DFT results

With DFT (r2SCAN), we obtain for TaN (space group P$\bar{6}$2m, #189) (ε phase, tension parallel to [0001] under uniaxial-stress conditions) (remark: past the first instability in r2SCAN) a transverse strain ε_[2$\bar{1}$$\bar{1}$0] under an applied tensile strain of 35% of -4.5 %, a transverse strain ε_[2$\bar{1}$$\bar{1}$0] under an applied tensile strain of 37.5% of -4.8 % and a transverse strain ε_[2$\bar{1}$$\bar{1}$0] under an applied tensile strain of 40% of -5.1 %.
Calculations on an ordered alloy with Mg on 1 of 16 W sites in W (space group Im-3m) (neutral W15Mg cell of symmetry Pm-3m, in tension along [100], other stresses relaxed) with DFT (r2SCAN) yield a transverse strain perpendicular to the loading direction and to [010] at 1% tensile strain of -0.3 %, a transverse strain perpendicular to the loading direction and to [010] at 2.5% tensile strain of -0.7 %, a transverse strain perpendicular to the loading direction and to [010] at 5% tensile strain of -1.4 %, a transverse strain perpendicular to the loading direction and to [010] at 7.5% tensile strain of -2.1 %, a transverse strain perpendicular to the loading direction and to [010] at 10% tensile strain of -2.9 % and a transverse strain perpendicular to the loading direction and to [010] at 12.5% tensile strain of -3.7 %.
Calculations on an ordered alloy with titanium at a site fraction x = 1/16 on the ruthenium sublattice of Ru (space group P6$_{3}$/mmc, #194) (Ru$_{15}$Ti (P$\bar{6}$m2), uncharged cell, stretched in the [0001] direction with all other strains free to relax) with DFT (r2SCAN) (remark: run without spin, though a magnetic state lies lower at the highest stress) yield a transverse strain ε_[2$\bar{1}$$\bar{1}$0] under an applied tensile strain of 15% of -2.8 %.
Calculations on PtAl$_{2}$ (space group Fm$\bar{3}$m, #225) (fluorite structure, [100] tension at a constant hydrostatic pressure of 8 GPa, other stress components relaxed, stress and strain relative to the hydrostatic state) with DFT (r2SCAN) (remark: past the first instability in r2SCAN) yield a transverse strain perpendicular to the loading direction and to [010] at 55% tensile strain of -13.9 %, a transverse strain perpendicular to the loading direction and to [010] at 57.5% tensile strain of -14.2 %, a transverse strain perpendicular to the loading direction and to [010] at 60% tensile strain of -14.5 %, a transverse strain perpendicular to the loading direction and to [010] at 62.5% tensile strain of -14.9 % and a transverse strain perpendicular to the loading direction and to [010] at 65% tensile strain of -15.3 %.
With DFT (r2SCAN), we obtain for Ag (space group Fm$\bar{3}$m, #225) (tensile axis ∥ [100], all other σ$_{ij}$ = 0) (remark: past the first instability in r2SCAN) a transverse strain ε_[010] under an applied tensile strain of 12.5% of -3.9 %, a transverse strain ε_[010] under an applied tensile strain of 15% of -4.4 %, a transverse strain ε_[010] under an applied tensile strain of 17.5% of -4.9 %, a transverse strain ε_[010] under an applied tensile strain of 20% of -5.2 %, a transverse strain ε_[010] under an applied tensile strain of 22.5% of -5.6 % and a transverse strain ε_[010] under an applied tensile strain of 25% of -5.8 %.
Calculations on WC (space group P$\bar{6}$m2, #187) (WC-type phase, compressed in the [10$\bar{1}$0] direction under uniaxial stress conditions) with DFT (r2SCAN) yield a transverse strain ε_[$\bar{1}$2$\bar{1}$0] under an applied compressive strain of 12% of 5.8 % and a transverse strain ε_[$\bar{1}$2$\bar{1}$0] under an applied compressive strain of 14% of 7.5 %.
Calculations on ZrO2 (space group P21/c) (baddeleyite structure, axes a < b < c, β = 99°, in tension along [001], other stresses relaxed) with DFT (r2SCAN) yield a transverse strain perpendicular to the loading direction and to [010] at 8.1% tensile strain of -0.6 %.
With DFT (r2SCAN), we obtain for Mo$_{3}$Al (space group Pm$\bar{3}$n, #223) (Cr$_{3}$Si-type crystal, [111] tensile test, cell otherwise free to relax) a transverse strain ε_[1$\bar{1}$0] under an applied tensile strain of 1% of -0.3 %, a transverse strain ε_[1$\bar{1}$0] under an applied tensile strain of 2.5% of -0.7 %, a transverse strain ε_[1$\bar{1}$0] under an applied tensile strain of 5% of -1.3 %, a transverse strain ε_[1$\bar{1}$0] under an applied tensile strain of 7.5% of -1.9 %, a transverse strain ε_[1$\bar{1}$0] under an applied tensile strain of 10% of -2.5 % and a transverse strain ε_[1$\bar{1}$0] under an applied tensile strain of 12.5% of -3.1 %.